{"formula": "Ti(cyclo[CCHCHCHCHCH]) adsorbed on Al-terminated Al3Ti(110)", "xc": "rev-vdW-DF2", "sum of net atomic Bader charges over the adsorbate [e]": -0.29, "ΔΦ upon adsorption (1 adsorbate per 1.4 nm²) [eV]": -0.35, "highest harmonic vibrational frequency of the adsorbate [cm^-1]": 3115}
{"formula": "gas-phase dissociative electron attachment e⁻ + Zn(NHMe) → Zn + NHMe⁻", "xc": "ωB97M-V//ωB97X-D3(BJ)", "remark": "not checked against measurements", "thermodynamic threshold (T = 0 K) [eV]": 0.22}
{"formula": "Pt/a-HfO2/Pt junction with (111)-oriented electrodes", "case": "model's 7 Hf atoms bonded to six O in the amorphous HfO2 in a stack", "xc": "PBEsol on r2SCAN geometries", "remark": "atoms' shifts narrowly missed their lab check; one small model of the interface; the stack has a lower, rebuilt form; the shift's zero is unsure by a few tenths of an eV; the frozen core made Hf's shifts 21% too large in test molecules", "average initial-state Hf 4f chemical shift referenced to the mean peak position in amorphous HfO2 between 3 and 5.5 Å from the metal [eV]": -0.23, "min. initial-state Hf 4f BE shift vs. the mean BE in a-HfO2, 3–5.5 Å from the metal [eV]": -0.64, "maximum initial-state contribution to the Hf 4f binding-energy shift, measured from the mean line 3 to 5.5 Å into the amorphous HfO2 from the metal [eV]": 0.15}
{"formula": "a-InGaZnO (In:Ga:Zn = 1:4:1)", "case": "Zn atom (bonded to 5 O; 2.45 Å from the defect) at interstitial H (charge +1; as a hydroxyl; nearest metals Ga at 2.3 Å, Zn at 2.5 Å, Ga at 2.5 Å, Ga at 2.5 Å and Zn at 2.8 Å)", "xc": "LAK on r2SCAN geometries", "remark": "such values missed their lab check; a learned potential made the glass", "⁶⁷Zn NQCC (C_Q) [MHz]": 9.2}
{"formula": "ZrSi", "sg": "Cmcm", "case": "interstitial N", "xc": "DFT (r2SCAN)", "remark": "another form has nearly the same energy", "relaxation volume in a 192-site supercell [Å^3]": 8.2, "shortest defect–Zr distance [Å]": 2.11, "net atomic charge of the N defect atom from Bader analysis [e]": -1.66}
{"formula": "Ru/a-Al2O3/Ru junction with (0001)-oriented electrodes", "case": "O atom (bonded to 2 Al at 1.76 to 1.79 Å and 1 Ru at 2.12 Å; 2.2 Å into the amorphous Al2O3 from the electrode's outer plane) in a stack", "xc": "LAK ΔSCF on r2SCAN geometries", "remark": "atoms' shifts narrowly missed their lab check; one small model of the interface; the stack has a lower, rebuilt form; the oxide's binding energies are probably too high", "E_B(O 1s) relative to E_F, calibrated to one measured peak [eV]": 530.07}
{"formula": "an O vacancy in amorphous InGaZnO4 of low density (5.53 g/cm³)", "xc": "DD-PBE0", "remark": "a learned potential made the glass; not checked against measurements", "std. dev. over samples of the long-range hopping barrier from the deepest site, charge +2 [eV]": 0.18}
{"formula": "CuAl2", "sg": "I4/mcm", "case": "H migration by the interstitial mechanism", "xc": "DFT (r2SCAN)", "remark": "not checked against measurements; in at least one functional the barrier is too small to resolve", "3D migration energy barrier E_m without zero-point correction [eV]": 0.57, "E_m (3D diffusion, with ZPE) [eV]": 0.50}
{"formula": "Al–Ca pair (neutral atoms, isolated)", "case": "lowest electronic state found, relative to the separated-atom limit", "xc": "scalar-relativistic Hartree-Fock", "remark": "not checked against measurements", "interaction energy ΔE_int at 0.15 Å [eV]": 9331.6, "interaction energy ΔE_int at 0.2 Å [eV]": 5365.8, "interaction energy ΔE_int at 0.25 Å [eV]": 3375.5, "interaction energy ΔE_int at 0.3 Å [eV]": 2297.3, "interaction energy ΔE_int at 0.35 Å [eV]": 1662.4, "interaction energy ΔE_int at 0.4 Å [eV]": 1191.7}
{"formula": "an As dangling bond (backed by two Ga and one In) with added F near the interface of Al2O3 on In0.5Ga0.5As(110)", "case": "1.0 Å into the In0.5Ga0.5As from interface 2, the lower (110) face of In0.5Ga0.5As against Al2O3", "xc": "HISS", "remark": "one site in one model; a lower structure may be missing; the passivant also bonds to other atoms; the passivant doesn't stay bonded at the defect; the defect moves or rebonds away from this site; the same calculation in HSE06 missed its lab check", "thermodynamic charge transition level ε(0/-2) referenced to the In0.5Ga0.5As valence band maximum [eV]": 0.44}
{"formula": "α-AlF3(01-12) at its fivefold site", "case": "reaction Al* + 3 F* + HNMe2(g) → Al vacancy + AlF2(NMe2)(g) + HF(g) at a top Al atom (originally bonded to 5 F), 1.92 nm² cell", "xc": "rev-vdW-DF2//r2SCAN+rVV10", "remark": "r2SCAN+rVV10 missed its lab check on which materials etch", "overall reaction energy, normalised to the number of atoms removed [eV]": 5.60}
{"formula": "the gas-phase dissociation AgH → Ag + H", "xc": "B2GP-PLYP-D3(BJ)//ωB97X-D3(BJ)", "remark": "not checked against measurements", "BDE at 0 K [eV]": 2.15}
{"formula": "(101) face of alpha-cristobalite SiO2 carrying 4.9 hydroxyls per square nanometre as single silanols", "case": "C atom (in C10H25HfN2O; bonded to 3 H and N; C-N 1.44 Å) of the adsorbed product of the step O-Hf(NEtMe)3* + tBuOH → O-Hf(NEtMe)2(OtBu)* + HNEtMe (earlier: Hf(NEtMe)4 binds at O-H and loses NEtMe as HNEtMe), adsorption density 0.61 nm⁻²", "xc": "PBEsol ΔSCF on r2SCAN+rVV10 geometries", "remark": "not checked against measurements; the product may have lower forms", "ΔBE(C 1s) relative to C bonded to 3 H and 1 N in Hf(NEtMe)4(g) [eV]": -0.13}
{"formula": "the gas-phase dissociation CH2OMe → HCHO + CH3", "case": "parent molecule: methoxymethyl radical", "xc": "r2SCAN-D4//ωB97X-D3(BJ)", "remark": "not checked against measurements", "BDE at 0 K [eV]": 0.40}
{"formula": "NH3* on Ni-terminated δ-Ni2Si(100) (b < a < c)", "case": "1.05 nm² surface supercell", "xc": "r2SCAN+rVV10//rev-vdW-DF2", "remark": "not checked against measurements; the program warned about an electronic state", "average E_ads at 7.6 adsorbates/nm², negative for exothermic adsorption [eV]": -0.66}
{"formula": "Mo(NtBu)2(NMe2)2 adsorbed on bare W(110)", "case": "coverage 0.67 per nm², intact", "xc": "r2SCAN+rVV10", "remark": "partly dissociated, with a bond stretched by over 18%; at best metastable, as a reacted form is lower in r2SCAN+rVV10", "d_min(Mo_ads-W_surf) [Å]": 2.54, "d_min(N_ads-W_surf) [Å]": 1.97, "d_min(H_ads-W_surf) [Å]": 2.07, "largest-magnitude change in Mo-N bond length on adsorption (signed) [Å]": 0.414, "largest-magnitude change in C-N bond length on adsorption (signed) [Å]": 0.067, "largest-magnitude change in C-H bond length on adsorption (signed) [Å]": 0.033}